{"compound": "gas-phase oxidative addition WCp2 + GeH4 → WH(GeH3)Cp2", "method": "transition-state theory with Eckart tunneling on ωB97M-V//ωB97X-D3(BJ)", "remark": "this method missed its lab check on rates; spin-contaminated; needs a change of spin, so may be far slower; another path, which needs no crossing of spins, may set the rate; may be far slower at low pressure; strong spin-orbit coupling is left out", "log10 of the per-collision reaction probability for the singlet pathway at 100 °C in the high-pressure limit": -7.3, "log10 of the per-collision reaction probability for the singlet pathway at 200 °C in the high-pressure limit": -6.4, "log10 of the per-collision reaction probability for the singlet pathway at 300 °C in the high-pressure limit": -5.9, "log10 of the per-collision reaction probability for the singlet pathway at 400 °C in the high-pressure limit": -5.4}
{"compound": "ligand exchange between Pt(CH₃)₂(CO)₂ and SiH₃N(CH₃)₂ to give Pt(N(CH₃)₂)(CH₃)(CO)₂ and SiH₃CH₃ in the gas phase", "method": "transition-state theory with Eckart tunneling on ωB97M-V//ωB97X-D3(BJ)", "remark": "not checked against measurements", "high-pressure-limit log₁₀(reaction efficiency per collision) at 100 °C": -34.1, "high-pressure-limit log₁₀(reaction efficiency per collision) at 200 °C": -28.5, "high-pressure-limit log₁₀(reaction efficiency per collision) at 300 °C": -24.9, "high-pressure-limit log₁₀(reaction efficiency per collision) at 400 °C": -22.3}
{"compound": "gas-phase ligand exchange Rh(EtCp)(chd) + AlH3 → RhH(chd) + AlH2(EtCp)", "system": "chd: 1,3-cyclohexadiene", "method": "transition-state theory with Eckart tunneling on ωB97M-V//ωB97X-D3(BJ)", "remark": "not checked against measurements; in ωB97M-V at 300 °C it's limited by the products' separation, so only an upper bound", "high-pressure-limit log₁₀(reaction efficiency per collision) at 100 °C": -18.2, "high-pressure-limit log₁₀(reaction efficiency per collision) at 200 °C": -13.8, "high-pressure-limit log₁₀(reaction efficiency per collision) at 300 °C": -10.8, "high-pressure-limit log₁₀(reaction efficiency per collision) at 400 °C": -8.8}
{"compound": "gas-phase abstraction from Al(CH₃)₂Cl by atomic fluorine to form Al(CH₂)(CH₃)Cl and HF", "method": "transition-state theory with Eckart tunneling on ωB97M-V//ωB97X-D3(BJ)", "remark": "in ωB97M-V at 300 °C it's limited by collisions, so only an upper bound; overstated, as the saddle lies below the reactants; the pair may be trapped as a complex", "high-pressure-limit log₁₀(reaction efficiency per collision) at 100 °C": 0.0, "high-pressure-limit log₁₀(reaction efficiency per collision) at 200 °C": 0.0, "high-pressure-limit log₁₀(reaction efficiency per collision) at 300 °C": 0.0, "high-pressure-limit log₁₀(reaction efficiency per collision) at 400 °C": 0.0}
{"compound": "protonolysis reaction BF₂CH₃(g) + HF(g) → BF₃(g) + CH₄(g)", "method": "transition-state theory with Eckart tunneling on ωB97M-V//ωB97X-D3(BJ)", "remark": "this method missed its lab check on rates", "high-pressure-limit log₁₀(reaction efficiency per collision) at 100 °C": -19.0, "high-pressure-limit log₁₀(reaction efficiency per collision) at 200 °C": -16.1, "high-pressure-limit log₁₀(reaction efficiency per collision) at 300 °C": -14.2, "high-pressure-limit log₁₀(reaction efficiency per collision) at 400 °C": -12.8}
{"compound": "gas-phase protolysis NbH3Cp2 + CH3OH → NbH2(CH3O)Cp2 + H2", "method": "transition-state theory with Eckart tunneling on ωB97M-V//ωB97X-D3(BJ)", "remark": "this method missed its lab check on rates", "high-pressure-limit log₁₀(reaction efficiency per collision) at 100 °C": -26.4, "high-pressure-limit log₁₀(reaction efficiency per collision) at 200 °C": -21.9, "high-pressure-limit log₁₀(reaction efficiency per collision) at 300 °C": -18.9, "high-pressure-limit log₁₀(reaction efficiency per collision) at 400 °C": -16.8}